Relaxed structures from a DFT study of K on Al's site in YAl3N4 (Cm)

They can include metastable forms and reference structures, such as a clean host or a free molecule. Learned potentials proposed many of the starting structures, and made any amorphous part.

A periodic cell (Al26KN36Y9, charge +1, atomic moments summing to 0.7 μB), relaxed in r2SCAN with forces of up to 0.24 eV/Å left:
72
Lattice="0 -9.8123 0 9.1326 0 5.0285 -8.6343 -4.9061 5.0669" pbc="T T T"
Y 0.419 -0.009 0.245
N 0.099 -8.1 1.42
N 0.165 -4.912 1.409
N 0.096 -1.726 1.426
N 2.46 -9.819 1.869
Al 1.876 -4.908 2.123
Al 1.738 -8.038 2.265
Al 1.738 -1.78 2.269
Al -1.357 -8.175 2.528
Al -1.347 -4.907 2.466
Al -1.357 -1.643 2.538
N 4.842 -4.911 3.301
N -1.225 -9.812 3.509
N -1.281 -6.508 3.55
N -1.29 -3.314 3.561
N 4.867 -7.892 3.677
N 4.859 -1.948 3.709
N -4.57 -6.582 3.803
N -4.564 -3.218 3.811
Al -5.491 -4.898 3.912
N -4.568 -9.806 4.002
N 1.319 -4.906 4.007
N 1.217 -11.492 4.068
N 1.222 -8.134 4.067
Al -5.469 -11.437 4.443
Al -5.472 -8.179 4.441
Al 6.418 -4.906 4.387
Al 0.378 -9.812 4.531
Al 6.471 -8.14 4.544
Al 0.381 -6.509 4.541
Al 0.376 -3.307 4.544
Al 6.471 -1.681 4.558
Y 3.253 -11.416 5.006
Y 3.265 -8.213 4.992
Y 3.352 -4.9 4.957
Y -8.558 -11.428 5.079
Y -2.679 -9.805 5.141
Y -8.556 -8.206 5.079
Y -2.806 -6.394 5.07
Y -2.812 -3.412 5.095
N -5.506 -4.896 5.751
N -2.546 -11.606 6.333
N -2.553 -7.999 6.339
N 3.408 -6.538 6.325
N 3.407 -3.276 6.343
N 3.421 -9.809 6.413
N 6.068 -4.904 6.432
N 0.079 -9.809 6.518
N 6.116 -8.195 6.527
N 0.129 -6.546 6.521
N 0.129 -3.265 6.524
N 6.118 -1.615 6.536
N -5.807 -11.478 6.556
N -5.806 -8.15 6.557
Al 5.146 -6.597 6.999
Al 5.148 -3.21 7.008
Al -0.831 -11.473 7.141
Al 5.127 -9.81 7.137
Al -0.834 -8.144 7.143
Al 1.928 -12.971 7.389
Al 1.934 -6.649 7.382
K -3.501 -4.935 7.398
Al -3.995 -11.457 7.538
Al 1.912 -9.807 7.476
Al -4 -8.173 7.543
Al -0.085 -4.908 7.507
N 1.821 -4.905 8.213
N 2.051 -11.438 8.464
N 2.052 -8.177 8.463
N -1.289 -11.418 8.987
N -1.286 -8.207 8.988
N -1.204 -4.911 9.044

A periodic cell (Al26KN36Y9, charge +1, atomic moments summing to 2 μB), relaxed in r2SCAN with forces of up to 0.46 eV/Å left:
72
Lattice="0 -9.8123 0 9.1326 0 5.0285 -8.6343 -4.9061 5.0669" pbc="T T T"
Y 0.137 -9.814 0.1
N 0.12 -8.134 1.392
N 0.204 -4.908 1.395
N 0.119 -1.683 1.392
N 2.381 -9.815 1.904
Al 1.907 -4.907 2.121
Al 1.717 -7.979 2.265
Al 1.716 -1.835 2.265
Al -1.337 -8.179 2.514
Al -1.307 -4.907 2.452
Al -1.337 -1.637 2.516
N 4.846 -4.906 3.323
N -1.201 -9.813 3.497
N -1.202 -6.523 3.493
N -1.203 -3.293 3.495
N 4.802 -7.868 3.69
N 4.802 -1.942 3.691
N -4.542 -6.539 3.879
Al -5.506 -4.906 3.933
N -4.544 -3.272 3.877
N -4.563 -9.812 4.014
N 1.364 -4.906 4.006
N 1.246 -11.489 4.057
N 1.247 -8.135 4.059
Al 6.426 -4.906 4.398
Al -5.45 -11.459 4.461
Al 0.399 -9.812 4.529
Al -5.45 -8.165 4.461
Al 6.414 -8.114 4.514
Al 0.422 -6.507 4.53
Al 0.422 -3.307 4.53
Al 6.414 -1.697 4.515
Y 3.385 -4.909 4.986
Y -8.536 -11.432 5.075
Y 3.244 -11.447 5.063
Y -2.662 -9.811 5.135
Y -8.537 -8.197 5.075
Y 3.247 -8.184 5.063
Y -2.66 -6.448 5.053
Y -2.664 -3.361 5.052
N -5.877 -4.9 5.748
N -2.514 -11.573 6.376
N 3.442 -9.815 6.43
N -2.515 -8.05 6.377
N 3.425 -6.518 6.392
N 6.096 -4.907 6.447
N 3.426 -3.301 6.393
N 0.123 -9.812 6.526
N 6.121 -8.194 6.528
N 0.16 -6.57 6.502
N 0.163 -3.241 6.502
N 6.122 -1.619 6.53
N -5.795 -11.473 6.558
N -5.795 -8.153 6.557
Al -0.809 -11.458 7.15
Al 5.165 -6.583 7.051
Al 5.166 -3.231 7.051
Al 5.14 -9.813 7.15
Al -0.81 -8.165 7.15
Al -0.273 -4.906 7.341
Al 1.918 -6.626 7.412
K -3.71 -4.905 7.35
Al 1.919 -3.188 7.413
Al -3.982 -11.442 7.544
Al 1.941 -9.813 7.497
Al -3.982 -8.182 7.544
N 1.821 -4.907 8.254
N 2.072 -11.45 8.474
N 2.072 -8.176 8.473
N -1.318 -4.906 8.949
N -1.282 -11.423 9
N -1.282 -8.199 9

A periodic cell (Al26KN36Y9, charge +3, atomic moments summing to 0.7 μB), relaxed in r2SCAN with forces of up to 0.19 eV/Å left:
72
Lattice="0 -9.8123 0 9.1326 0 5.0285 -8.6343 -4.9061 5.0669" pbc="T T T"
Y -0.072 -0.083 0.082
N -0.071 -8.133 1.259
N -0.112 -1.81 1.316
N 0.135 -4.942 1.425
Al 1.673 -8.227 1.964
Al 1.599 -1.712 2.001
Al 1.846 -4.927 2.121
Al -1.409 -8.165 2.477
Al -1.372 -4.93 2.466
Al -1.434 -1.695 2.551
N 5.208 -8.276 3.274
N -1.221 -9.805 3.415
N 4.759 -5.116 3.37
N -1.242 -6.584 3.513
N -1.329 -3.352 3.58
N 1.368 -8.199 3.871
N 4.582 -2.289 3.881
N 1.208 -1.636 3.858
N -4.601 -9.785 3.954
N -4.598 -6.473 4.005
N 1.332 -4.903 3.985
N -4.597 -3.342 4.113
Al 0.405 -9.788 4.41
Al 0.473 -6.567 4.42
Al 6.359 -4.955 4.423
Al -5.699 -4.908 4.399
Al 0.388 -3.276 4.416
Al -5.451 -11.437 4.468
Al -5.491 -8.151 4.494
Al 6.555 -7.955 4.677
Y 3.438 -8.146 4.811
Al 6.128 -2.107 4.751
Y -8.496 -11.395 5.038
Y -2.676 -9.687 5.02
Y 3.319 -4.797 5.027
Y -2.613 -6.328 5.109
Y 3.026 -11.482 5.17
Y -2.653 -13.182 5.309
N -6.504 -4.967 6.124
N -2.509 -11.396 6.289
N 3.379 -9.668 6.271
N 3.394 -6.563 6.268
N -2.639 -7.973 6.405
N 0.1 -6.54 6.418
N 0.194 -3.155 6.415
N -5.833 -11.516 6.496
N 0.108 -9.734 6.464
N -5.856 -8.194 6.51
N 6.016 -8.143 6.504
N 6.03 -4.91 6.484
N 3.407 -3.289 6.532
N 5.992 -1.663 6.618
Al -0.787 -11.359 7.095
Al 5.033 -9.797 7.112
Al -0.882 -8.127 7.126
Al 5.046 -6.514 7.133
K -4.378 -5.496 7.237
Al -0.022 -4.841 7.246
Al -4.035 -11.464 7.348
Al 5.079 -3.31 7.259
Al 1.927 -9.705 7.431
Al 1.937 -6.635 7.368
Al 1.92 -12.958 7.498
Al -4.104 -8.361 7.542
N -2.416 -13.918 7.707
N 1.684 -4.909 8.249
N 2.09 -11.349 8.419
N 2.058 -8.127 8.458
N -1.454 -14.397 8.611
N -1.276 -11.363 8.983
N -1.378 -8.245 8.99
Y 0.54 -8.294 10.052

A periodic cell (Al26KN36Y9, charge -2), relaxed in r2SCAN with forces of up to 0.17 eV/Å left:
72
Lattice="0 -9.8123 0 9.1326 0 5.0285 -8.6343 -4.9061 5.0669" pbc="T T T"
N 0.113 -8.166 1.304
N 0.179 -4.906 1.317
N 0.115 -1.649 1.304
Al 1.823 -8.192 2.032
Al 1.825 -1.62 2.032
Al 1.878 -4.907 2.072
Al -1.342 -8.169 2.449
Al -1.34 -1.643 2.447
Al 4.451 -9.813 2.459
Al -1.277 -4.907 2.463
N -1.228 -9.813 3.441
N -1.166 -6.533 3.435
N 4.726 -4.908 3.418
N -1.165 -3.278 3.433
N 4.655 -8.173 3.491
N 4.653 -1.641 3.493
N 1.293 -8.223 3.84
N 1.293 -1.587 3.839
N 1.314 -4.905 3.925
N -4.595 -9.813 4.013
N -4.672 -6.551 3.961
N -4.669 -3.264 3.963
Al 0.405 -9.812 4.411
N 7.02 -9.813 4.444
Al 0.451 -6.603 4.439
Al 0.452 -3.209 4.438
Al -5.503 -11.44 4.501
Al -5.503 -8.188 4.502
Al -5.518 -4.908 4.505
Al 6.333 -4.908 4.451
Al 6.252 -8.178 4.588
Al 6.251 -1.636 4.59
Y -2.732 -6.57 5.008
Y 3.224 -4.909 5.033
Y -2.728 -3.254 5.011
Y 3.113 -11.459 5.077
Y -2.672 -9.811 5.108
Y 3.115 -8.171 5.076
N -3.024 -4.911 6.18
N 0.43 -12.704 6.325
N 0.433 -6.925 6.325
N -2.531 -11.48 6.429
N 3.374 -9.815 6.407
N -2.53 -8.15 6.432
N 3.437 -6.526 6.367
N 3.437 -3.291 6.37
N -5.801 -11.458 6.52
N 0.114 -9.812 6.505
N -5.799 -8.169 6.52
N -5.932 -4.905 6.495
N 6.074 -4.906 6.529
N 6.006 -8.131 6.621
N 6.007 -1.681 6.62
Al -0.778 -11.435 7.088
Al -0.777 -8.189 7.089
Al 5.078 -9.812 7.163
Al 5.082 -6.528 7.152
K -0.765 -4.911 7.175
Al 5.083 -3.284 7.153
Al -4.023 -11.477 7.533
Al 1.88 -9.815 7.504
Al -4.022 -8.15 7.536
Al 1.944 -6.594 7.457
Al 1.942 -3.225 7.458
N 1.992 -4.909 8.421
N 2.04 -11.428 8.509
N 2.041 -8.203 8.509
N -1.438 -11.466 9.012
N -1.441 -8.159 9.013
Y 0.498 -11.446 10.066
Y 0.496 -8.177 10.063
Y 0.461 -4.91 10.061

A periodic cell (Al26KN36Y9, atomic moments summing to 1.4 μB), relaxed in r2SCAN with forces of up to 0.19 eV/Å left:
72
Lattice="0 -9.8123 0 9.1326 0 5.0285 -8.6343 -4.9061 5.0669" pbc="T T T"
N 0.126 -8.191 1.301
N 0.176 -4.91 1.338
N 0.126 -1.633 1.302
Al 1.841 -8.19 2.032
Al 1.842 -1.628 2.03
Al 1.878 -4.91 2.077
Al -1.33 -1.643 2.45
Al -1.329 -8.177 2.453
Al -1.298 -4.911 2.457
N -1.225 -9.818 3.428
N -1.182 -6.544 3.424
N 4.721 -4.906 3.421
N -1.183 -3.278 3.423
N 4.66 -8.166 3.475
N 4.668 -1.645 3.466
N 1.284 -8.221 3.843
N 1.285 -1.597 3.848
N 1.301 -4.908 3.946
N -4.596 -9.813 3.989
N -4.66 -6.551 3.962
N -4.67 -3.261 3.952
Al 0.399 -9.814 4.399
Al 0.441 -6.602 4.402
Al 0.44 -3.219 4.389
Al -5.497 -11.43 4.504
N 6.932 -9.81 4.462
Al -5.495 -8.193 4.504
Al -5.501 -4.907 4.498
Al 6.324 -4.905 4.457
Al 6.203 -8.084 4.587
Al 6.209 -1.729 4.583
Y -2.732 -13.055 5.013
Y 3.133 -11.444 5.047
Y -2.719 -6.551 5.025
Y 3.229 -4.912 5.036
Y -2.678 -9.809 5.079
Y 3.122 -8.176 5.058
N -2.909 -4.892 6.246
N 0.404 -12.677 6.342
N 0.406 -6.94 6.341
N -2.545 -11.458 6.427
N 3.382 -9.815 6.391
N -2.537 -8.16 6.426
N 3.443 -6.542 6.368
N 3.44 -3.27 6.357
N -5.806 -11.454 6.516
N 0.149 -9.821 6.491
N -5.804 -8.175 6.517
N -5.911 -4.909 6.487
N 6.071 -4.907 6.508
N 6.028 -8.149 6.577
N 6.029 -1.667 6.574
Al -0.835 -11.4 7.125
Al 5.074 -9.813 7.15
Al -0.819 -8.215 7.117
Al 5.091 -3.288 7.145
Al 5.094 -6.526 7.152
K -0.685 -4.9 7.256
Al -4.044 -11.461 7.519
Al 1.913 -9.813 7.509
Al -4.039 -8.166 7.516
Al 1.988 -6.61 7.487
Al -4.165 -4.903 7.507
Al 2.004 -3.204 7.495
N 1.991 -4.908 8.42
N 2.043 -11.42 8.513
N 2.047 -8.206 8.511
N -1.429 -11.459 9.016
N -1.425 -8.165 9.012
Y 0.514 -11.448 10.082
Y 0.517 -8.185 10.079
Y 0.504 -4.912 10.069

A periodic cell (Al26KN36Y9, charge +2), relaxed in r2SCAN with forces of up to 0.22 eV/Å left:
72
Lattice="0 -9.8123 0 9.1326 0 5.0285 -8.6343 -4.9061 5.0669" pbc="T T T"
Y 0.033 -6.414 0.093
N 0.116 -8.213 1.182
N 0.135 -1.535 1.212
N 0.191 -4.708 1.563
Al 1.898 -1.568 1.936
Al 1.829 -8.265 1.985
Al 2.014 -4.973 2.053
Al -1.404 -1.575 2.33
Al -1.342 -8.203 2.395
Al -1.477 -4.973 2.434
Al 4.594 -9.75 2.59
Al 0.439 -3.441 3.316
N -1.244 -9.839 3.366
N -1.232 -6.575 3.422
N 4.704 -4.869 3.4
N -1.398 -3.273 3.357
N 4.617 -1.655 3.417
N 4.575 -8.068 3.507
N 1.218 -1.767 3.739
N 1.251 -8.325 3.787
N -4.602 -9.826 3.945
N 1.388 -4.996 3.897
N -4.733 -3.287 3.944
N 6.782 -9.731 4.125
N -4.464 -6.576 4.087
N 7.167 -6.415 4.106
Al 0.368 -9.934 4.303
Al 0.442 -6.678 4.364
Al -5.455 -8.189 4.478
Al 6.281 -4.804 4.512
Al 6.202 -1.673 4.461
Al -5.48 -11.356 4.57
Al 6.17 -8.031 4.568
Al -5.475 -5.081 4.595
Y -2.68 -9.732 4.995
Y 3.067 -1.716 4.99
Y -2.785 -13.109 5.108
Y 3.045 -8.195 5.1
Y 3.275 -4.977 5.082
Y -2.488 -6.375 5.294
N 3.322 -9.902 6.346
N 0.376 -6.862 6.302
K 0.345 -4.027 6.26
N -2.646 -11.425 6.373
N -2.507 -8.145 6.409
N 3.45 -6.584 6.447
N 3.448 -3.292 6.367
N -5.824 -11.48 6.483
N 0.091 -9.957 6.548
N -5.796 -8.194 6.473
N -5.717 -4.908 6.517
N 6.007 -4.909 6.486
N 6.01 -1.629 6.456
N 6.01 -8.165 6.559
N -2.294 -4.769 6.787
Al 5.037 -9.815 7.08
Al -0.763 -8.165 7.099
Al 5.179 -3.256 7.073
Al 5.107 -6.583 7.218
Al -1.168 -11.12 7.371
Al -4.121 -11.43 7.528
Al 1.892 -9.897 7.515
Al -4.048 -8.158 7.476
Al 1.919 -6.642 7.46
N -1.472 -14.07 7.867
Al 2.713 -3.317 8
N 2.054 -8.251 8.493
N 2.105 -5.003 8.514
N 2.04 -11.49 8.579
N -1.417 -8.134 9.001
Y 0.283 -4.859 9.786
Y 0.525 -8.149 10.059

A periodic cell (Al26KN36Y9, charge +4), relaxed in r2SCAN with forces of up to 0.62 eV/Å left:
72
Lattice="0 -9.8123 0 9.1326 0 5.0285 -8.6343 -4.9061 5.0669" pbc="T T T"
Y 0.036 -6.42 0.071
N 0.127 -8.197 1.195
N 0.133 -1.551 1.241
N 0.193 -4.721 1.55
Al 1.832 -8.226 1.996
Al 2.016 -4.97 2.049
Al 1.898 -1.579 1.951
Al -1.407 -1.575 2.349
Al -1.325 -8.201 2.408
Al -1.469 -4.976 2.411
Al 4.438 -9.777 2.67
Al 0.434 -3.428 3.311
N -1.255 -9.83 3.37
N -1.237 -6.573 3.415
N 4.742 -4.888 3.369
N -1.415 -3.282 3.359
N 4.609 -1.672 3.44
N 4.587 -8.086 3.528
N 1.203 -1.752 3.75
N 1.247 -8.296 3.792
N -4.602 -9.815 3.939
N 1.387 -4.966 3.898
N -4.723 -3.285 3.941
N 6.794 -9.766 4.043
N 7.175 -6.481 4.033
N -4.434 -6.564 4.09
Al 0.365 -9.907 4.303
Al 0.451 -6.639 4.363
Al -5.455 -8.18 4.476
Al 6.293 -4.826 4.5
Al 6.159 -1.747 4.513
Al -5.479 -11.343 4.571
Al 6.128 -7.987 4.631
Al -5.476 -5.079 4.594
Y -2.691 -9.744 4.989
Y 3.033 -1.732 5.02
Y 3.016 -8.181 5.13
Y 3.293 -4.978 5.058
Y -2.799 -3.312 5.055
Y -2.476 -6.41 5.236
N 3.331 -9.9 6.34
N 0.343 -6.774 6.307
K 0.367 -3.894 6.267
N -2.592 -11.486 6.355
N -2.494 -8.128 6.398
N 3.447 -3.314 6.373
N -5.798 -11.477 6.487
N 0.114 -9.883 6.527
N -5.791 -8.186 6.472
N 6.025 -8.183 6.536
N 3.45 -6.563 6.456
N -5.716 -4.899 6.526
N 6.021 -4.927 6.457
N 6.017 -1.633 6.452
N -2.411 -4.741 6.893
Al 5.032 -9.825 7.086
Al -0.739 -8.123 7.089
Al 5.182 -3.273 7.061
Al 5.111 -6.574 7.211
Al -1.163 -10.97 7.333
Al -4.098 -11.445 7.514
Al 1.913 -9.872 7.521
Al -4.05 -8.166 7.464
Al 1.912 -6.603 7.464
N -1.486 -4.696 7.803
Al 2.721 -3.308 8.009
N 2.06 -8.222 8.481
N 2.096 -4.988 8.546
N 2.048 -11.476 8.57
N -1.409 -8.137 8.999
Y 0.343 -4.872 9.874
Y 0.546 -8.146 10.058

A periodic cell (Al26KN36Y9, charge -1, atomic moments summing to 0.7 μB), relaxed in r2SCAN with forces of up to 0.15 eV/Å left:
72
Lattice="0 -9.8123 0 9.1326 0 5.0285 -8.6343 -4.9061 5.0669" pbc="T T T"
N 0.122 -8.168 1.315
N 0.171 -4.907 1.334
N 0.121 -1.649 1.317
Al 1.834 -8.193 2.035
Al 1.834 -1.623 2.034
Al 1.872 -4.908 2.076
Al -1.345 -8.176 2.444
Al -1.349 -1.639 2.442
Al -1.296 -4.908 2.465
N -1.224 -9.814 3.438
N -1.179 -6.539 3.432
N 4.719 -4.91 3.422
N -1.18 -3.274 3.431
N 4.674 -8.179 3.474
N 4.673 -1.641 3.471
N 1.303 -8.22 3.856
N 1.297 -4.907 3.947
N 1.301 -1.593 3.857
N -4.692 -13.075 3.952
N -4.607 -9.813 4.004
N -4.69 -6.555 3.955
Al 0.408 -9.812 4.404
N 7.039 -9.816 4.411
Al 0.443 -6.609 4.406
Al 0.444 -3.208 4.398
Al -5.511 -11.435 4.506
Al -5.515 -8.194 4.507
Al -5.524 -4.91 4.501
Al 6.322 -4.91 4.463
Al 6.261 -8.179 4.577
Al 6.262 -1.642 4.572
Y -2.753 -13.056 4.996
Y -2.748 -6.572 5
Y 3.223 -4.912 5.032
Y 3.152 -11.442 5.054
Y -2.686 -9.82 5.085
Y 3.152 -8.182 5.055
N -2.979 -4.909 6.173
N 0.408 -12.664 6.332
N 0.406 -6.962 6.334
N -2.541 -11.471 6.422
N 3.377 -9.814 6.401
N -2.542 -8.165 6.419
N 3.424 -6.538 6.357
N 3.425 -3.278 6.354
N -5.803 -11.455 6.526
N 0.14 -9.819 6.49
N -5.803 -8.174 6.527
N -5.918 -4.909 6.495
N 6.059 -4.909 6.523
N 6.005 -8.135 6.603
N 6.003 -1.679 6.601
Al -0.83 -11.408 7.128
Al -0.828 -8.219 7.122
Al 5.073 -6.533 7.145
Al 5.075 -3.283 7.143
Al 5.077 -9.813 7.157
K -0.715 -4.9 7.15
Al -4.029 -11.474 7.53
Al 1.899 -9.814 7.507
Al -4.027 -8.159 7.53
Al 1.971 -6.606 7.481
Al -4.158 -4.909 7.507
Al 1.981 -3.212 7.487
N 1.979 -4.91 8.405
N 2.032 -11.422 8.513
N 2.029 -8.207 8.513
N -1.437 -11.461 9.019
N -1.439 -8.17 9.015
Y 0.497 -11.442 10.082
Y 0.494 -8.183 10.081
Y 0.473 -4.911 10.075

A periodic cell (Al26KN36Y9, charge +1, atomic moments summing to 0.8 μB), relaxed in r2SCAN with forces of up to 0.52 eV/Å left:
72
Lattice="0 -9.8123 0 9.1326 0 5.0285 -8.6343 -4.9061 5.0669" pbc="T T T"
Y 0.012 -6.506 0.006
N 0.105 -8.255 1.207
N 0.104 -1.563 1.207
N 0.127 -4.907 1.429
Al 1.836 -8.218 1.971
Al 1.835 -1.598 1.971
Al 1.847 -4.907 2.111
Al -1.329 -8.187 2.427
Al -1.33 -1.626 2.426
Al -1.36 -4.908 2.513
Al 4.384 -9.814 2.674
N -1.238 -9.813 3.393
N 4.705 -4.908 3.425
N 4.495 -8.077 3.508
N -1.295 -6.563 3.531
N -1.297 -3.253 3.531
N 4.495 -1.739 3.511
N 1.249 -8.229 3.761
N 1.248 -1.582 3.762
N -4.569 -9.812 3.954
N 1.273 -4.905 4.013
N -4.556 -6.532 4.052
N -4.563 -3.281 4.051
Al 0.384 -9.811 4.337
Al 6.15 -8.079 4.41
Al 0.422 -6.655 4.356
Al 6.329 -4.907 4.446
Al 0.421 -3.159 4.352
Al 6.154 -1.736 4.408
Al -5.455 -11.425 4.528
Al -5.454 -8.199 4.529
Al -5.537 -4.909 4.497
Y -2.67 -9.812 5.027
Y 3.004 -11.496 5.128
Y -8.62 -8.215 5.07
Y 3.005 -8.126 5.128
Y 3.257 -4.908 5.101
Y -2.703 -6.395 5.315
Y -2.711 -3.414 5.309
N 0.502 -12.527 6.313
N 0.501 -7.094 6.314
N -2.577 -11.478 6.404
N 3.383 -9.812 6.369
N 6.079 -8.19 6.449
N -2.575 -8.149 6.404
N -5.841 -11.437 6.504
N 0.161 -9.816 6.464
N -5.839 -8.191 6.505
N 3.49 -6.524 6.456
N -5.765 -4.909 6.492
N 6.09 -4.906 6.505
N 3.489 -3.287 6.455
N 6.079 -1.625 6.451
K -0.134 -4.902 6.752
Al -0.823 -11.375 7.113
Al 5.098 -9.813 7.088
Al -0.819 -8.248 7.111
Al 5.173 -6.546 7.18
N -2.474 -4.915 7.156
Al 5.171 -3.266 7.18
Al -4.125 -11.423 7.514
Al 1.946 -9.811 7.538
Al -4.123 -8.204 7.514
Al 2.047 -12.974 7.564
Al 2.042 -6.65 7.56
N 1.934 -4.907 8.493
N 2.075 -11.4 8.561
N 2.077 -8.223 8.559
N -1.914 -4.907 8.618
N -1.418 -11.452 8.97
N -1.418 -8.175 8.969
Y 0.153 -4.91 9.887

A periodic cell (Al26KN36Y9, charge +3, atomic moments summing to 0.7 μB), relaxed in r2SCAN with forces of up to 0.22 eV/Å left:
72
Lattice="0 -9.8123 0 9.1326 0 5.0285 -8.6343 -4.9061 5.0669" pbc="T T T"
Y 0.029 -6.424 0.077
N 0.124 -8.211 1.182
N 0.131 -1.54 1.23
N 0.193 -4.72 1.547
Al 1.901 -1.568 1.943
Al 1.836 -8.247 1.987
Al 2.016 -4.973 2.046
Al -1.409 -1.579 2.346
Al -1.325 -8.202 2.404
Al -1.468 -4.974 2.421
Al 4.522 -9.76 2.643
Al 0.442 -3.429 3.312
N -1.254 -9.835 3.371
N -1.231 -6.572 3.415
N 4.731 -4.878 3.387
N -1.401 -3.281 3.362
N 4.606 -1.67 3.435
N 4.566 -8.069 3.542
N 1.214 -1.755 3.744
N 1.24 -8.31 3.779
N -4.605 -9.82 3.947
N 1.391 -4.977 3.89
N -4.735 -3.291 3.941
N 6.758 -9.74 4.08
N -4.446 -6.568 4.091
N 7.168 -6.465 4.053
Al 0.364 -9.919 4.301
Al 0.449 -6.654 4.354
Al -5.456 -8.182 4.478
Al 6.294 -4.818 4.504
Al 6.176 -1.705 4.488
Al -5.481 -11.352 4.571
Al 6.131 -8.017 4.628
Al -5.479 -5.08 4.596
Y -2.687 -9.742 4.993
Y 3.047 -1.726 5.01
Y -2.795 -13.119 5.088
Y 3.003 -8.175 5.128
Y 3.285 -4.981 5.067
Y -2.485 -6.41 5.259
K 0.355 -3.944 6.249
N 3.331 -9.898 6.341
N 0.378 -6.818 6.292
N -2.612 -11.456 6.37
N -2.493 -8.145 6.408
N 3.442 -3.309 6.374
N -5.805 -11.481 6.484
N 0.116 -9.906 6.53
N -5.793 -8.188 6.471
N 3.455 -6.565 6.458
N -5.703 -4.9 6.524
N 6.019 -4.918 6.468
N 6.011 -1.633 6.457
N 6.02 -8.177 6.559
N -2.389 -4.737 6.813
Al 5.034 -9.822 7.089
Al -0.739 -8.132 7.09
Al 5.178 -3.267 7.066
Al 5.113 -6.579 7.216
Al -1.164 -11.001 7.344
Al -4.104 -11.441 7.532
Al 1.912 -9.881 7.521
Al -4.046 -8.162 7.474
Al 1.919 -6.614 7.464
N -1.453 -4.569 7.814
Al 2.709 -3.314 8.006
N 2.058 -8.232 8.486
N 2.092 -4.995 8.54
N 2.043 -11.48 8.574
N -1.405 -8.132 9
Y 0.296 -4.867 9.826
Y 0.544 -8.142 10.059

A periodic cell (Al53KN72Y18, charge -2), relaxed in r2SCAN with forces of up to 0.16 eV/Å left:
144
Lattice="-6.4205 -3.2708 -10.0826 -5.9223 -11.4476 0.0128 -11.8446 6.5415 0.0256" pbc="T T T"
Y -12.443 -11.433 -10.06
Y -12.438 -4.923 -10.054
Y -12.379 -8.184 -10.027
Y -18.274 -3.268 -10.029
Y -12.352 -1.643 -10.043
Y -18.24 3.271 -10.035
N -18.621 -8.173 -8.977
N -15.139 -10.238 -8.807
N -15.12 -6.113 -8.808
N -12.225 -13.062 -8.718
N -12.104 -9.824 -8.717
N -12.106 -6.542 -8.717
N -18.062 -4.912 -8.691
N -12.199 -3.291 -8.718
N -18.105 -1.62 -8.704
N -12.163 0.009 -8.704
N -18.142 1.614 -8.705
N -9.481 -8.19 -8.585
N -21.337 -4.931 -8.559
N -9.507 -4.928 -8.579
N -15.429 -3.161 -8.601
N -9.535 -1.737 -8.603
N -15.442 0.039 -8.593
N -21.509 -8.169 -8.537
Al -10.528 -13.068 -7.964
Al -10.435 -9.829 -7.982
K -16.332 -8.168 -7.974
Al -10.444 -6.556 -7.974
Al -16.316 -4.837 -8.027
Al -10.497 -3.316 -7.98
Al -16.396 -1.588 -7.976
Al -10.419 -0.064 -8.035
Al -16.447 1.637 -7.953
Al -13.635 -9.889 -7.667
Al -13.63 -6.467 -7.66
Al -19.734 -8.172 -7.593
Al -19.55 -4.938 -7.583
Al -7.76 -4.915 -7.617
Al -13.677 -3.252 -7.606
Al -7.775 -1.651 -7.623
Al -19.578 -1.641 -7.588
Al -13.65 0.034 -7.596
N -13.584 -8.182 -6.712
N -13.529 -11.479 -6.602
N -19.488 -6.54 -6.566
N -7.632 -6.55 -6.628
N -13.526 -4.873 -6.596
N -19.452 -3.278 -6.62
N -7.621 -3.283 -6.637
N -13.545 -1.62 -6.625
N -13.592 1.64 -6.579
N -11.05 -9.816 -6.116
N -11.064 -6.543 -6.109
N -16.966 -4.921 -6.103
N -11.056 -3.273 -6.109
N -16.973 -1.626 -6.101
N -5.138 -1.639 -6.108
N -11.067 0.015 -6.11
N -16.997 1.627 -6.085
Al -11.939 -11.448 -5.587
N -17.138 -8.184 -5.602
Al -11.972 -8.184 -5.647
Al -6.029 -6.548 -5.595
Al -11.939 -4.9 -5.574
Al -17.844 -3.287 -5.592
Al -6.025 -3.273 -5.602
Al -11.935 -1.624 -5.601
Al -17.903 -6.543 -5.464
Al -12.001 1.634 -5.481
Y -9.141 0.045 -5.053
Y -9.12 -9.845 -5.05
Y -15.079 -8.173 -5.022
Y -9.142 -6.549 -5.033
Y -15.051 -4.915 -5.02
Y -9.128 -3.26 -5.042
Y -15.045 -1.634 -5.017
Y -3.223 -1.642 -5.006
Y -15.084 1.624 -4.97
N -8.998 -8.206 -3.731
N -14.928 -6.542 -3.664
N -8.981 -4.901 -3.708
N -14.929 -3.271 -3.677
N -9.007 -1.602 -3.732
N -9.005 1.647 -3.656
N -9.012 -11.444 -3.649
N -12.251 -8.175 -3.581
N -6.332 -6.553 -3.576
N -18.155 -3.295 -3.559
N -6.327 -3.259 -3.576
N -12.262 -1.638 -3.55
N -14.947 -0.027 -3.631
N -6.313 0.024 -3.59
N -14.936 3.266 -3.634
N -12.246 -4.907 -3.545
N -18.216 -6.497 -3.428
N -12.317 1.579 -3.444
Al -7.28 -8.222 -2.994
Al -7.288 -1.59 -2.999
Al -7.31 -11.445 -2.896
Al -13.224 -6.549 -2.938
Al -7.289 -4.906 -2.943
Al -13.227 -3.271 -2.931
Al -13.248 -0.024 -2.875
Al -7.293 1.656 -2.945
Al -13.229 3.269 -2.893
Al -10.47 -8.188 -2.6
Al -10.448 -4.903 -2.576
Al -10.469 -1.622 -2.589
Al -4.578 0.002 -2.567
Al -10.514 1.638 -2.571
Al -16.404 -6.531 -2.537
Al -16.385 -3.284 -2.531
Al -4.571 -3.265 -2.549
Al -16.43 -0.018 -2.529
N -10.376 -9.809 -1.578
N -10.321 -6.55 -1.636
N -4.462 -4.914 -1.572
N -10.318 -3.262 -1.627
N -4.465 -1.627 -1.557
N -10.369 0.001 -1.574
N -10.376 3.267 -1.576
N -16.235 -4.906 -1.534
N -16.321 -1.646 -1.534
N -7.853 -8.263 -1.198
N -7.842 -1.549 -1.202
N -13.796 -6.572 -1.087
N -7.853 -4.907 -1.097
N -13.808 -3.234 -1.084
N -7.843 1.662 -1.076
N -13.803 -0.015 -1.013
N -1.934 -0.015 -1.05
N -13.82 3.264 -1.031
Al -8.748 -9.838 -0.565
Al -8.705 -6.629 -0.614
Al -8.698 -3.181 -0.613
Al -8.737 0.033 -0.587
Al -8.757 3.276 -0.564
Al -14.59 -4.906 -0.473
Al -2.841 -4.916 -0.542
Al -14.699 -1.641 -0.515
Al -2.843 -1.636 -0.533
Y -11.859 -6.576 -0.035
Y -11.865 -3.229 -0.037
Y -11.878 3.27 0.021
